Simulation summary

DFT (PBE) predicts that the (101) face of ThCr2Si2-type Ba122 (3.8 Å film) (remark: doubtful) has an E$_{surf}$ of 1.09 J/m^2.
In the lab, ZrO2 (phase not stated) shows an electron affinity of 2.5 eV. r2SCAN meta-GGA gives the (100) face of monoclinic zirconia [P2$_1$/c] (10.1 Å film) a conduction band minimum below the vacuum level of 3.54 eV.
DFT (PBEsol) predicts that the (100) face of GaMgN [P4/nmm] (6.3 Å film) has a near-Fermi-level density of states (DOS, window half-width ≈ 0.2 eV) of 0.176 states/eV per atom.
DFT (PBE) predicts that KRbAgAlF6 [F-43m] (remark: doubtful) has a hole effective mass (harmonic mean over directions) of 5.337 mₑ.
PBE+D3(BJ) predicts that a neutral sulfur vacancy in WSSe [P-6m2] (24-atom cell) has an average displacement of first-nearest-neighbor atoms away from the defect site of -0.039 Å and a displacement d$_{max}$ of the most displaced host atom of 0.044 Å.
r2SCAN meta-GGA gives an antimony atom occupying a tellurium lattice site in a sheet of WSTe (8.33% Sb) (remark: doubtful) a total spin magnetic moment of the cell of 0.000 μ_B and a maximum spin magnetic moment on a single atom of 0.000 μ_B.
SCAN predicts that the (110) face of Sn$_4$PbTe$_5$ [I4/mmm] (12.9 Å film) (remark: doubtful: it includes the strain energy of another functional's geometry) has an E$_{surf}$ of 0.13 J/m^2.
DFT (PBEsol) predicts that a neutral Zn vacancy in wurtzite ZnS [P63mc] (36-atom cell, Zn-rich) has an energy of formation of 4.09 eV.
PET-OMat-S (machine-learned potential) predicts that CdHg2Zn5S8 [Pm] has a compression modulus of 60 GPa.
r2SCAN meta-GGA gives a sheet of 2H-MoTe2 [P63/mmc] (1 layer) (remark: doubtful: it includes the strain energy of another functional's geometry) an E$_f$ of -0.31 eV per atom.
DFT (PBE) gives the (100) face of Al$_3$N$_2$As [Imm2] (9.9 Å film) an E$_{surf}$ of 0.82 J/m^2.
DFT-LDA predicts that a sheet of AlVTe4 [P2/m] (1 layer) (remark: doubtful: it includes the strain energy of another functional's geometry) has an E$_f$ of -0.16 eV per atom.
DFT (PBE) gives the (010) surface of TiNbSi2 [Immm] (9.1 Å film) a mean distance to the closest neighbouring atom of 2.589 Å, a slab thickness between the outermost nuclei of 6.792 Å and a shortest interatomic contact of 2.571 Å.
LDA (VWN) predicts that the (0001) face of CuAu$_2$ [P-3m1] (19.8 Å film) (remark: doubtful: the k-mesh, or the interpolation on it, may be too coarse) has a near-Fermi-level density of states (DOS, window half-width ≈ 0.2 eV) of 0.292 states/eV per atom.
PET-OMat-S (machine-learned potential) gives the (10-10) surface of LiAuSn2 [P-3m1] (15.0 Å film) an E$_{surf}$ of 0.51 J/m^2.
r2SCAN meta-GGA gives an iodine atom occupying a sulfur lattice site (next to 1 Pt and 2 Zr) in a sheet of PtZrS$_2$Se$_2$ (12.5% I) a total spin magnetic moment of the cell of 1 μ_B and a maximum spin magnetic moment on a single atom of 0.246 μ_B.